First-principles data

crystal  symmetry  method  remark  maximum phonon frequency at Γ (simulation cell) [cm⁻¹]
Ba2UMnS4O2  I4/mmm  r2SCAN  doubtful  738.4